Relaxed structures from a DFT study of interstitial H near the interface of HfO2/SiO2 on Si(110)

They can include metastable forms and reference structures, such as a clean host or a free molecule. Learned potentials proposed many of the starting structures, and made any amorphous part.

A periodic cell (H5Hf34O130Si122, charge +1), relaxed in r2SCAN:
291
Lattice="10.8885 0 0 0 11.549 0 -0.6497 0.8591 35.8661" pbc="T T T"
Si 2.388 5.849 0.14
Si 8.011 5.997 0.243
Si 6.698 7.969 0.231
Si 2.537 9.863 0.224
Si 6.75 3.959 0.321
Si 1.174 7.91 0.294
Si 7.889 10.032 0.314
Si 2.57 2.135 0.44
Si 1.221 0.222 0.536
Si 6.484 0.374 0.504
Si 8.089 2.045 0.493
Si 1.09 3.94 0.506
Si 3.911 5.959 2.054
Si 5.343 4.069 2.25
Si 9.329 5.982 2.243
Si 5.29 7.901 2.154
Si 3.877 9.798 2.202
Si 9.321 9.849 2.245
Si 10.718 7.915 2.261
Si 5.168 0.205 2.385
Si 10.758 0.169 2.432
Si 9.428 2.097 2.395
Si 3.919 2.179 2.351
Si 10.683 4.056 2.418
Si 2.585 5.989 4.091
Si 6.597 7.883 4.133
Si 6.629 0.185 4.224
Si 7.978 2.119 4.237
Si 2.525 2.165 4.243
Si 6.666 4.081 4.193
Si 8.009 6.002 4.184
Si 1.177 7.888 4.191
Si 2.559 9.786 4.177
Si 7.967 9.796 4.175
Si 1.247 0.179 4.284
Si 1.196 4.096 4.279
Si 5.284 0.195 6.146
Si 10.65 0.165 6.084
Si 3.98 2.162 6.086
Si 5.313 4.1 6.111
Si 3.904 5.991 6.074
Si 9.346 5.984 6.127
Si 5.277 7.896 6.081
Si 10.733 7.884 6.134
Si 3.926 9.817 6.103
Si 9.31 9.772 6.117
Si 9.346 2.136 6.172
Si 10.718 4.066 6.194
Si 7.989 5.992 8.043
Si 6.593 7.888 8.024
Si 0.977 11.407 8.023
Si 6.627 0.206 8.069
H 1.842 1.19 8.073
Si 7.989 2.135 8.102
Si 2.8 2.456 8.075
Si 1.174 4.125 8.139
Si 6.637 4.064 8.06
Si 2.595 5.992 8.066
Si 1.2 7.888 8.064
Si 2.615 9.757 8.069
Si 7.959 9.803 8.064
Si 9.402 5.996 9.919
Si 10.623 11.701 9.937
Si 9.383 2.134 10.014
Si 5.342 4.07 10.03
Si 3.911 5.948 10.047
Si -0.146 7.914 9.989
Si 5.247 7.896 9.959
Si 9.299 9.78 10.006
Si 5.276 11.756 9.989
Si 3.943 2.171 10.088
Si -0.167 4.075 10.092
Si 3.905 9.836 10.061
Si 6.868 4.035 11.842
Si 8.097 6.01 11.828
Si 6.685 7.872 11.798
Si 1.124 11.731 11.766
Si 2.347 2.182 11.856
Si 1.236 7.874 11.896
Si 6.662 11.777 11.882
Si 8.111 2.062 12.001
Si 2.542 5.95 12.003
Si 2.519 9.845 11.999
Si 8.009 9.816 11.983
Si 1.018 4.086 12.149
Si 5.357 4.103 13.545
Si 5.141 0.45 13.634
Si 3.813 2.345 13.607
Si 5.375 8.006 13.701
Si -0.126 11.723 13.724
Si 4.058 6.013 13.825
Si 9.283 6.012 13.839
Si -0.067 7.791 13.818
Si 4.102 9.929 13.781
Si 9.495 9.695 13.873
Si 9.225 1.904 14.141
Si 10.438 4.002 14.185
O 1.25 11.868 14.673
H 5.852 0.745 14.879
H 8.278 6.23 14.916
O 6.382 8.333 14.951
O 3.256 2.787 15.125
O 5.607 3.945 15.209
O 0.863 7.811 15.202
O 3.484 5.474 15.303
O 8.767 9.338 15.311
O 8.232 1.482 15.406
O 3.875 9.705 15.402
O 0.265 4.239 15.672
Si 4.081 4.027 15.863
Si 7.276 9.233 15.952
O 6.84 10.794 16.092
Si 1.26 11.549 16.253
O 0.44 10.161 16.381
Si 7.608 0.582 16.64
Si 0.932 8.632 16.592
Si 3.454 9.926 16.931
O 2.707 11.368 16.936
O 0.5 1.166 17.005
Si -0.123 4.513 17.215
O 2.423 8.695 17.218
O 4.027 3.911 17.444
O 9.41 5.399 17.351
O 7.179 8.495 17.362
O 6.523 1.412 17.531
O 8.788 11.641 17.636
O -0.056 8.03 17.687
O 10.414 3.175 18.042
O 1.071 5.267 18.006
O 4.542 9.945 18.124
Si 0.474 1.933 18.409
O 7.052 5.891 18.634
Si 8.641 5.763 18.71
O 1.933 2.315 19.012
Si 6.508 1.804 19.119
O 8.984 7.337 19.169
Hf 6.85 7.937 19.204
Si 10.48 8.011 19.247
O 7.307 3.169 19.339
Hf 3.649 3.721 19.373
Hf 9.115 11.136 19.507
O -0.114 1.011 19.639
Si 1.258 5.558 19.616
O 4.772 7.911 19.668
Si 4.232 9.489 19.678
O 5 2.06 19.756
O 2.844 5.591 19.852
O 7.714 9.625 19.891
O 7.255 0.613 19.976
O 0.595 6.999 19.997
O 10.381 9.455 19.971
O 9 4.988 20.087
O 2.733 9.813 20.131
O 0.583 4.376 20.48
O 5.027 4.782 20.507
Hf 7.003 4.551 20.731
O 5.234 10.119 20.775
O 6.709 6.723 21.013
Hf 1.613 1.464 21.079
O 2.994 2.964 21.148
Hf 4.489 6.643 21.427
O 9.037 11.299 21.539
Hf 6.917 10.77 21.63
O 3.18 12.036 21.796
Hf 10.101 4.664 21.929
Hf 4.591 2.112 21.995
O 3.089 7.97 22.02
O 0.725 11.205 21.993
O 6.395 3.061 22.059
O 9.551 7.447 22.087
Hf 2.491 10.002 22.149
Hf 10 9.436 22.238
O 8.08 5.028 22.532
O 7.804 9.212 22.607
O 5.659 12.017 22.634
O 9.448 2.877 22.684
O 1.017 2.17 22.827
O 3.402 5.577 22.8
Hf 7.742 7.127 22.818
O 0.523 5.55 22.999
O 0.949 8.786 22.952
O 5.61 7.405 23.103
Hf 10.14 0.885 23.234
Hf 1.784 6.983 23.46
O 3.759 2.896 23.731
Hf 7.583 2.915 23.752
O 3.787 10.024 23.763
O 8.231 0.976 23.887
O 9.798 10.496 23.898
O 5.985 4.689 24.445
Hf 4.019 4.84 24.54
Hf 4.884 8.496 24.623
O 6.292 10.131 24.622
Hf 4.972 11.683 24.583
Hf 1.907 2.303 24.744
O 6.052 1.883 24.797
O 8.343 6.739 24.756
O 3.336 7.126 24.837
O 0.186 1.157 25.012
O 3.129 0.775 25.257
O 2.081 4.285 25.272
O 0.687 6.819 25.364
Hf 8.281 10.545 25.408
O 7.966 3.524 25.648
Hf 7.156 5.452 26.015
O 5.869 7.088 25.999
O 9.726 9.231 26.011
Hf 9.8 7.35 26.126
O 8.868 12.04 26.487
O 4.516 9.243 26.601
O 5.272 11.811 26.64
Hf 6.454 2.347 26.742
O 3.894 5.42 26.651
Hf 1.748 5.684 26.806
O 1.598 2.054 26.884
Hf -0.109 12.073 27.049
O 7.375 9.828 27.07
O 4.404 2.57 27.178
O 8.579 6.149 27.336
Hf 3.255 0.8 27.409
O 6.235 4.28 27.403
O 1.74 10.844 27.373
Hf 4.464 7.344 27.461
O 0.14 4.671 27.565
O 2.451 7.555 27.607
Hf 5.735 10.209 27.922
O -0.118 7.415 27.99
Hf 1.123 9.048 28.258
Hf 4.396 4.183 28.411
O 6.805 1.651 28.529
O -0.429 1.755 28.492
O 2.457 4.565 28.477
O -0.505 10.455 28.464
Hf 1.038 3.048 28.694
O 5.356 8.507 28.944
Hf 9.772 5.675 28.975
O 4.904 6.061 29.029
O 4.296 11.44 29.017
O 2.636 1.841 29.26
O 8.252 4.629 29.732
O 8.028 11.296 29.652
Si 9.493 10.631 29.816
Si 7.305 1.163 29.972
O 0.192 4.336 30.131
O 1.737 8.985 30.072
O 4.691 3.295 30.302
O 9.181 9.156 30.295
Hf 4.105 1.143 30.584
O 8.343 2.193 30.632
Hf 5.354 7.217 30.634
O 9.755 6.736 30.656
O 6.029 0.915 30.928
O -0.483 11.454 30.865
Si 8.17 3.745 31.074
O 7.223 7.513 31.051
Si 8.782 7.892 31.19
O 3.991 8.402 31.38
Si 2.396 8.487 31.481
O 0.424 2.298 31.631
Si 0.049 3.884 31.697
Si 5.19 4.046 31.7
O 4.817 5.591 31.712
O 6.786 3.9 31.889
O 1.797 7.031 31.876
Si -0.23 0.881 32.108
O 9.39 4.076 32.117
O 3.275 11.77 32.11
O 1.102 4.646 32.661
O 9.003 8.354 32.732
O 1.983 9.492 32.672
O 4.415 3.091 32.794
O 9.271 1.103 32.91
Si 1.292 6.191 33.145
Si 2.266 11.017 33.12
O 0.84 11.769 33.113
O -0.167 6.636 33.66
Si 9.582 7.688 34.057
Si 4.34 3.052 34.417
O 2.281 6.403 34.445
Si 8.946 1.151 34.477
O 2.75 10.944 34.687
O 8.119 2.49 34.895
O 2.796 3.064 34.904
O 5.097 4.403 34.932
O 8.421 6.886 34.855
H 5.137 8.806 34.914
O 8.167 11.328 34.881
O 5.016 1.686 34.99
O 10.238 8.842 34.993
O -0.536 1.268 35.23
H -0.52 4.617 35.248

A periodic cell (H5Hf34O130Si122, charge +1), relaxed in r2SCAN:
291
Lattice="10.8885 0 0 0 11.549 0 -0.6497 0.8591 35.8661" pbc="T T T"
Si 2.386 5.849 0.14
Si 8.017 5.987 0.245
Si 6.708 7.958 0.229
Si 2.537 9.857 0.228
Si 6.752 3.954 0.329
Si 1.169 7.905 0.296
Si 7.89 10.024 0.317
Si 2.572 2.13 0.447
Si 1.22 0.219 0.546
Si 6.487 0.367 0.512
Si 8.092 2.039 0.504
Si 1.093 3.936 0.509
Si 3.903 5.964 2.057
Si 5.327 4.075 2.243
Si 5.309 7.891 2.155
Si 3.899 9.781 2.189
Si 9.322 9.837 2.248
Si 9.325 5.976 2.252
Si 10.721 7.905 2.269
Si 5.169 0.2 2.391
Si 10.751 0.156 2.442
Si 9.436 2.098 2.405
Si 3.918 2.176 2.36
Si 10.686 4.056 2.423
Si 2.588 5.973 4.104
Si 6.602 7.893 4.148
Si 1.313 0.139 4.234
Si 6.619 0.178 4.241
Si 7.915 2.146 4.19
Si 6.614 4.107 4.202
Si 8.001 6.004 4.192
Si 1.182 7.874 4.196
Si 2.607 9.742 4.17
Si 7.985 9.807 4.185
Si 2.546 2.155 4.266
Si 1.194 4.078 4.284
H 10.139 1.224 6.023
Si 5.273 4.068 6.136
Si 3.899 5.979 6.095
Si 9.331 6.018 6.14
Si 5.281 7.883 6.097
Si 9.312 9.747 6.145
Si 3.935 9.8 6.13
Si 5.269 0.193 6.153
Si 3.932 2.134 6.155
Si 9.13 2.444 6.178
Si 10.741 4.145 6.221
Si 10.754 7.88 6.154
Si 0.062 11.41 6.161
Si 6.595 7.889 8.04
Si 6.611 0.194 8.078
Si 2.581 2.138 8.077
Si 6.604 4.078 8.08
Si 2.578 5.96 8.078
Si 7.983 5.993 8.063
Si 1.222 7.894 8.084
Si 2.613 9.789 8.095
Si 7.966 9.807 8.092
Si 1.274 11.722 8.105
Si 7.947 2.14 8.174
Si 1.201 4.048 8.162
Si 9.406 5.999 9.93
Si 10.679 11.722 9.891
Si 3.885 2.139 10.041
Si 9.407 2.13 10.041
Si 5.295 4.035 10.035
Si -0.142 7.917 9.993
Si 5.25 7.879 9.975
Si 9.341 9.809 10.003
Si 5.265 11.753 10.009
Si -0.165 4.08 10.093
Si 3.904 5.935 10.054
Si 3.92 9.818 10.07
Si 6.852 4.021 11.83
Si 8.089 5.995 11.829
Si 6.702 7.872 11.801
Si 1.114 11.734 11.771
Si 2.354 2.172 11.864
Si 1.238 7.871 11.902
Si 6.666 11.77 11.889
Si 8.109 2.057 12.009
Si 2.538 5.944 12.011
Si 2.516 9.847 12
Si 8.029 9.821 11.973
Si 1.02 4.074 12.153
Si 5.361 4.098 13.549
Si 5.142 0.444 13.639
Si 3.817 2.343 13.613
Si 5.38 8.006 13.698
Si -0.129 11.716 13.729
Si 4.064 6.009 13.826
Si 9.279 6.001 13.84
Si -0.072 7.784 13.819
Si 4.098 9.925 13.779
Si 9.497 9.69 13.875
Si 9.224 1.9 14.147
Si 10.44 3.996 14.188
O 1.249 11.862 14.678
H 5.849 0.728 14.889
H 8.275 6.22 14.918
O 6.376 8.332 14.957
O 3.263 2.786 15.134
O 5.616 3.944 15.214
O 0.856 7.8 15.207
O 3.495 5.475 15.307
O 8.763 9.335 15.312
O 8.23 1.478 15.413
O 3.87 9.695 15.401
O 0.267 4.234 15.676
Si 4.089 4.027 15.867
Si 7.275 9.228 15.956
O 6.839 10.788 16.105
Si 1.26 11.54 16.257
O 0.439 10.152 16.384
Si 7.608 0.578 16.646
Si 0.93 8.623 16.594
Si 3.452 9.915 16.931
O 2.706 11.358 16.94
O 0.501 1.157 17.012
Si -0.121 4.508 17.218
O 2.422 8.684 17.22
O 4.035 3.913 17.449
O 9.412 5.394 17.358
O 7.181 8.486 17.365
O 6.522 1.409 17.537
O 8.788 11.64 17.642
O -0.056 8.024 17.692
O 10.417 3.17 18.046
O 1.074 5.261 18.011
O 4.54 9.934 18.124
Si 0.476 1.927 18.413
O 7.054 5.884 18.64
Si 8.644 5.757 18.715
O 1.936 2.31 19.016
Si 6.51 1.8 19.123
O 8.984 7.331 19.175
Hf 6.851 7.931 19.206
O 7.309 3.163 19.345
Si 10.481 8.006 19.252
Hf 3.65 3.716 19.375
Hf 9.117 11.132 19.511
O -0.111 1.007 19.645
Si 1.26 5.553 19.621
O 4.773 7.904 19.673
Si 4.231 9.482 19.678
O 5.001 2.055 19.761
O 2.846 5.587 19.858
O 7.715 9.621 19.893
O 7.256 0.608 19.981
O 0.596 6.994 20.003
O 10.382 9.449 19.977
O 9.002 4.983 20.093
O 2.733 9.805 20.134
O 0.585 4.371 20.486
O 5.028 4.776 20.513
Hf 7.004 4.546 20.736
O 5.233 10.115 20.775
O 6.709 6.717 21.018
Hf 1.614 1.46 21.082
O 2.995 2.959 21.153
Hf 4.489 6.636 21.429
O 9.037 11.294 21.544
Hf 6.917 10.763 21.63
O 3.181 12.03 21.799
Hf 10.102 4.657 21.934
Hf 4.593 2.106 21.997
O 3.09 7.964 22.025
O 0.726 11.2 21.998
O 6.396 3.056 22.065
O 9.552 7.443 22.092
Hf 10 9.431 22.241
Hf 2.492 9.996 22.151
O 8.082 5.023 22.539
O 7.802 9.207 22.609
O 5.66 12.011 22.637
O 9.448 2.869 22.688
O 1.017 2.165 22.832
O 3.402 5.572 22.805
Hf 7.742 7.123 22.821
O 0.522 5.546 23.005
O 0.95 8.781 22.956
O 5.61 7.399 23.107
Hf 10.141 0.879 23.238
Hf 1.784 6.978 23.464
O 3.76 2.89 23.735
Hf 7.584 2.91 23.756
O 3.788 10.02 23.766
O 8.234 0.971 23.896
O 9.797 10.489 23.902
O 5.986 4.685 24.448
Hf 4.019 4.833 24.542
Hf 4.884 8.491 24.626
O 6.293 10.126 24.628
Hf 4.974 11.677 24.586
Hf 1.908 2.296 24.748
O 6.052 1.878 24.801
O 8.342 6.738 24.761
O 3.335 7.122 24.842
O 0.187 1.149 25.017
O 3.131 0.768 25.262
O 2.08 4.279 25.276
O 0.686 6.815 25.369
Hf 8.282 10.542 25.412
O 7.966 3.52 25.652
Hf 7.157 5.448 26.017
O 5.869 7.083 26.003
O 9.73 9.231 26.019
Hf 9.8 7.349 26.13
O 8.867 12.035 26.495
O 4.515 9.238 26.605
O 5.274 11.807 26.644
Hf 6.455 2.343 26.745
O 3.894 5.415 26.654
Hf 1.749 5.679 26.808
O 1.599 2.048 26.888
O 7.376 9.821 27.073
Hf -0.109 12.067 27.053
O 4.403 2.565 27.18
O 8.58 6.145 27.34
Hf 3.257 0.794 27.411
O 6.234 4.277 27.406
O 1.74 10.839 27.378
Hf 4.463 7.338 27.464
O 0.14 4.666 27.569
O 2.451 7.549 27.612
Hf 5.736 10.202 27.924
O -0.119 7.411 27.996
Hf 1.124 9.043 28.261
Hf 4.396 4.178 28.413
O -0.427 1.748 28.498
O 6.802 1.655 28.536
O 2.457 4.56 28.48
O -0.505 10.449 28.472
Hf 1.039 3.043 28.695
O 5.358 8.5 28.949
Hf 9.774 5.672 28.977
O 4.902 6.055 29.034
O 4.297 11.434 29.02
O 2.637 1.836 29.264
O 8.253 4.626 29.737
O 8.027 11.296 29.652
Si 9.489 10.627 29.819
Si 7.303 1.162 29.976
O 0.193 4.331 30.136
O 1.736 8.981 30.077
O 4.69 3.29 30.307
O 9.169 9.154 30.301
Hf 4.105 1.137 30.586
O 8.343 2.19 30.639
Hf 5.353 7.211 30.637
O 9.757 6.734 30.659
O 6.03 0.912 30.934
O -0.489 11.449 30.872
Si 8.17 3.742 31.078
O 7.222 7.501 31.058
Si 8.779 7.886 31.193
O 3.992 8.4 31.384
Si 2.397 8.484 31.484
O 0.423 2.294 31.638
Si 0.049 3.881 31.7
Si 5.19 4.042 31.704
O 4.814 5.586 31.718
O 6.786 3.898 31.893
O 1.802 7.026 31.879
Si -0.233 0.877 32.112
O 9.391 4.074 32.122
O 3.272 11.767 32.114
O 1.102 4.642 32.666
O 9 8.345 32.737
O 1.984 9.487 32.677
O 4.417 3.087 32.801
O 9.27 1.103 32.917
Si 1.297 6.186 33.148
Si 2.263 11.013 33.122
O 0.835 11.763 33.117
O -0.159 6.636 33.666
Si 9.583 7.681 34.06
Si 4.343 3.046 34.422
O 2.284 6.398 34.449
Si 8.947 1.149 34.483
O 2.745 10.943 34.69
O 8.122 2.487 34.907
O 2.801 3.057 34.914
O 5.103 4.395 34.94
O 8.431 6.869 34.861
H 5.141 8.796 34.916
O 8.168 11.325 34.887
O 5.022 1.68 34.997
O 10.23 8.839 34.999
O -0.535 1.262 35.238
H -0.518 4.612 35.252

A periodic cell (H5Hf34O130Si122, net moment 1 μB), relaxed in r2SCAN:
291
Lattice="10.8885 0 0 0 11.549 0 -0.6497 0.8591 35.8661" pbc="T T T"
Si 2.389 5.854 0.154
Si 8.013 5.994 0.25
Si 6.703 7.969 0.241
Si 2.537 9.862 0.24
Si 6.75 3.957 0.323
Si 1.171 7.909 0.306
Si 7.897 10.029 0.326
Si 2.578 2.13 0.446
Si 1.221 0.225 0.545
Si 6.49 0.369 0.51
Si 8.092 2.045 0.5
Si 1.101 3.936 0.513
Si 3.91 5.967 2.063
Si 5.337 4.076 2.244
Si 9.338 5.967 2.244
Si 5.299 7.904 2.166
Si 3.877 9.798 2.215
Si 10.717 7.91 2.271
Si 9.324 9.849 2.256
Si 5.17 0.204 2.388
Si 10.758 0.167 2.439
Si 9.424 2.096 2.402
Si 3.923 2.18 2.355
Si 10.693 4.046 2.423
Si 2.584 5.982 4.101
Si 6.638 7.873 4.127
Si 6.627 0.184 4.23
Si 7.946 2.135 4.223
Si 6.636 4.084 4.196
Si 8.017 5.982 4.18
Si 1.181 7.886 4.198
Si 2.557 9.788 4.194
Si 7.987 9.806 4.197
Si 1.243 0.188 4.296
Si 2.535 2.161 4.25
Si 1.196 4.089 4.29
Si 5.274 0.196 6.146
Si 10.643 0.238 6.093
Si 3.926 2.129 6.139
Si 9.314 2.166 6.146
Si 5.277 4.06 6.121
Si 3.905 5.976 6.085
Si 9.354 5.993 6.127
Si 5.317 7.856 6.065
Si 10.734 7.903 6.138
Si 3.992 9.77 6.075
Si 9.346 9.814 6.136
Si 10.716 4.072 6.208
Si 0.966 0.54 8.019
Si 7.991 5.983 8.04
Si 6.613 7.885 8.025
H 1.887 10.774 8.019
Si 6.623 0.206 8.067
Si 7.983 2.138 8.103
Si 2.586 2.195 8.069
Si 1.197 4.064 8.138
Si 6.623 4.057 8.056
Si 2.575 5.953 8.065
Si 1.204 7.844 8.061
Si 2.854 9.454 8.073
Si 7.967 9.81 8.06
Si 9.41 6.003 9.913
Si 10.622 11.77 9.92
Si 3.886 2.133 10.03
Si 9.351 2.159 10.046
Si 5.301 4.028 10.008
Si 3.909 5.931 10.036
Si -0.145 7.931 9.977
Si 5.283 7.858 9.975
Si 9.335 9.82 9.976
Si 5.268 11.755 9.988
Si -0.169 4.078 10.077
Si 3.97 9.791 10.091
Si 6.832 4.038 11.828
Si 8.105 5.987 11.825
Si 6.726 7.86 11.806
Si 1.121 11.739 11.75
Si 2.358 2.177 11.854
Si 1.238 7.871 11.882
Si 6.659 11.773 11.876
Si 8.075 2.079 12.016
Si 2.539 5.944 11.994
Si 2.516 9.845 11.979
Si 8.03 9.825 11.952
Si 1.02 4.077 12.136
Si 5.347 4.114 13.545
Si 5.138 0.445 13.629
Si 3.815 2.349 13.609
Si 5.381 8.006 13.688
Si -0.13 11.718 13.708
Si 4.046 6.019 13.819
Si 9.293 5.996 13.831
Si -0.069 7.788 13.799
Si 4.094 9.925 13.761
Si 9.494 9.693 13.85
Si 9.221 1.905 14.128
Si 10.452 3.993 14.174
O 1.241 11.861 14.675
H 5.849 0.721 14.88
H 8.292 6.22 14.913
O 6.354 8.332 14.973
O 3.26 2.789 15.137
O 5.607 3.962 15.215
O 0.852 7.811 15.198
O 3.477 5.486 15.31
O 8.756 9.34 15.293
O 8.241 1.479 15.414
O 3.85 9.695 15.387
O 0.274 4.226 15.676
Si 4.08 4.039 15.856
Si 7.275 9.23 15.943
O 6.838 10.789 16.115
Si 1.253 11.543 16.249
O 0.428 10.158 16.398
Si 7.609 0.582 16.635
Si 0.924 8.627 16.584
Si 3.444 9.916 16.915
O 2.699 11.36 16.939
O 0.499 1.159 17.013
Si -0.116 4.506 17.21
O 2.414 8.688 17.22
O 4.028 3.924 17.446
O 9.418 5.396 17.36
O 7.196 8.492 17.362
O 6.525 1.413 17.534
O 8.784 11.647 17.647
O -0.059 8.022 17.687
O 1.076 5.259 18.012
O 10.418 3.176 18.053
O 4.534 9.932 18.113
Si 0.475 1.93 18.409
O 7.056 5.884 18.642
Si 8.647 5.759 18.713
O 1.935 2.312 19.017
Si 6.51 1.802 19.117
O 8.984 7.333 19.177
Hf 6.854 7.936 19.191
Si 10.482 8.008 19.245
O 7.31 3.165 19.346
Hf 3.648 3.719 19.363
Hf 9.119 11.136 19.505
O -0.111 1.012 19.647
Si 1.26 5.556 19.619
O 4.774 7.907 19.668
Si 4.228 9.485 19.665
O 5.002 2.06 19.757
O 2.846 5.591 19.861
O 7.715 9.623 19.893
O 7.255 0.613 19.981
O 0.594 6.996 20.002
O 10.382 9.45 19.974
O 9.002 4.987 20.094
O 2.731 9.805 20.129
O 0.587 4.376 20.489
O 5.026 4.778 20.507
Hf 7.003 4.551 20.731
O 5.229 10.121 20.763
O 6.705 6.72 21.017
Hf 1.613 1.467 21.078
O 2.995 2.963 21.15
Hf 4.487 6.638 21.419
O 9.036 11.296 21.543
Hf 6.913 10.765 21.619
O 3.18 12.033 21.791
Hf 10.1 4.664 21.931
Hf 4.592 2.109 21.989
O 3.088 7.966 22.02
O 0.726 11.203 21.995
O 6.394 3.06 22.063
O 9.549 7.444 22.093
Hf 2.49 9.999 22.143
Hf 9.996 9.434 22.237
O 8.078 5.025 22.538
O 7.8 9.211 22.607
O 5.659 12.013 22.632
O 9.449 2.875 22.685
O 1.017 2.168 22.831
O 3.401 5.576 22.802
Hf 7.737 7.126 22.817
O 0.521 5.55 23.004
O 0.948 8.784 22.95
O 5.607 7.405 23.104
Hf 10.14 0.881 23.233
Hf 1.784 6.983 23.459
O 3.758 2.892 23.732
Hf 7.583 2.914 23.751
O 3.786 10.024 23.76
O 8.234 0.977 23.893
O 9.797 10.493 23.898
O 5.982 4.688 24.446
Hf 4.015 4.835 24.539
Hf 4.881 8.496 24.622
O 6.29 10.131 24.626
Hf 4.971 11.682 24.582
Hf 1.907 2.298 24.747
O 6.051 1.881 24.795
O 8.339 6.737 24.757
O 3.333 7.129 24.838
O 0.186 1.152 25.014
O 3.128 0.771 25.26
O 2.078 4.281 25.273
O 0.686 6.816 25.366
Hf 8.279 10.545 25.407
O 7.963 3.525 25.649
Hf 7.153 5.452 26.015
O 5.866 7.089 26
O 9.72 9.227 26.01
Hf 9.798 7.347 26.126
O 8.87 12.037 26.488
O 3.891 5.419 26.65
O 4.513 9.244 26.603
O 5.272 11.813 26.641
Hf 6.449 2.348 26.741
Hf 1.746 5.681 26.807
O 1.597 2.052 26.888
O 7.372 9.829 27.069
Hf -0.108 12.072 27.051
O 4.399 2.572 27.176
O 8.578 6.146 27.335
Hf 3.255 0.799 27.414
O 6.232 4.281 27.403
O 1.739 10.843 27.377
Hf 4.461 7.344 27.462
O 0.139 4.669 27.566
O 2.448 7.553 27.608
Hf 5.733 10.208 27.925
O -0.121 7.414 27.989
Hf 1.119 9.046 28.262
Hf 4.395 4.182 28.415
O 6.802 1.66 28.528
O -0.432 1.756 28.491
O 2.455 4.562 28.478
O -0.509 10.454 28.464
Hf 1.036 3.046 28.703
O 5.358 8.504 28.943
Hf 9.77 5.675 28.979
O 4.9 6.06 29.029
O 4.297 11.441 29.019
O 2.634 1.838 29.264
O 8.022 11.298 29.64
O 8.25 4.627 29.731
Si 9.485 10.631 29.814
Si 7.302 1.165 29.97
O 0.19 4.34 30.132
O 1.73 8.979 30.074
O 4.689 3.294 30.302
O 9.164 9.156 30.287
Hf 4.103 1.143 30.595
O 8.341 2.194 30.63
Hf 5.35 7.212 30.639
O 9.749 6.742 30.65
O 6.029 0.914 30.927
O -0.496 11.456 30.862
Si 8.168 3.744 31.075
O 7.219 7.51 31.054
Si 8.777 7.896 31.195
O 3.986 8.4 31.372
Si 2.391 8.482 31.485
O 0.417 2.298 31.619
Si 0.049 3.886 31.7
Si 5.186 4.04 31.706
O 4.813 5.586 31.711
O 6.784 3.9 31.885
O 1.797 7.025 31.875
Si -0.237 0.881 32.109
O 9.389 4.079 32.114
O 3.277 11.76 32.111
O 1.103 4.645 32.659
O 9.005 8.361 32.73
O 1.982 9.49 32.671
O 4.414 3.078 32.791
O 9.268 1.106 32.912
Si 2.265 11.013 33.129
O 0.841 11.767 33.097
Si 1.287 6.191 33.154
O -0.18 6.633 33.64
Si 9.58 7.69 34.06
Si 4.346 3.042 34.422
O 2.273 6.411 34.446
Si 8.952 1.151 34.487
O 2.743 10.943 34.69
O 8.414 6.891 34.847
O 8.126 2.49 34.898
O 2.802 3.054 34.901
O 5.108 4.396 34.919
H 5.151 8.806 34.915
O 8.177 11.326 34.888
O 5.028 1.676 34.984
O 10.248 8.84 34.986
O -0.518 1.268 35.215
H -0.501 4.623 35.246
